DFT results

We ran r2SCAN with HSE06 band edges on a La-on-Ga antisite defect (La_Ga) in GaLa2N3 in C2/c, no. 15 (host decomposition products as atomic reservoirs) and found that its formation energy ΔEf with the Fermi level at the center of the bandgap is 2.85 eV.

We ran r2SCAN with HSE06 band edges on O vacancy in CaAs2O6 in P-31m (in the growth that favours it most) (remark: further charges may be stable) and found that its formation energy ΔEf with the Fermi level at the center of the bandgap is 2.27 eV.

When an O-on-P substitution (O_P) in AsBePSi in I212121, no. 24 (at the allowed chemical potentials that minimize its formation energy) is calculated with r2SCAN with HSE06 band edges, the formation energy ΔEf with the Fermi level at the center of the bandgap is 3.07 eV.

When a Sb-on-Sn substitution (Sb_Sn) in BaCu2S4Sn in P3121, no. 152 (at the allowed chemical potentials that minimize its formation energy) is calculated with r2SCAN with HSE06 band edges, the formation energy ΔEf with the Fermi level at the center of the bandgap is 0.76 eV.

When a Fe-on-Zn substitution (Fe_Zn) in Se2TeZn3 in Cc, no. 9 (Wyck. 4a, frac. coords. 0.03 0.41 0.02, most defect-favoring growth limit) is calculated with r2SCAN+rVV10 with HSE06 band edges, the formation energy ΔEf with the Fermi level at the center of the bandgap is 0.42 eV.

When a C-on-As substitution (C_As) in AsGe2Hg2P3 in C2, no. 5 (at the allowed chemical potentials that minimize its formation energy) is calculated with r2SCAN with HSE06 band edges, the formation energy ΔEf with the Fermi level at the center of the bandgap is 2.73 eV.

When an Al-on-Si substitution (Al_Si) in Ag2MgSSe3Si in Cm, no. 8 (at the allowed chemical potentials that minimize its formation energy) is calculated with r2SCAN with HSE06 band edges, the formation energy ΔEf with the Fermi level at the center of the bandgap is -0.01 eV.

When a N-on-O substitution (N_O) in O4SnTi in I41md, no. 109 (Wyckoff position 8b at (0, 0.2, 0.24), most favourable chemical potential limit for the defect) is calculated with r2SCAN with HSE06 band edges, the formation energy ΔEf with the Fermi level at the center of the bandgap is 2.89 eV.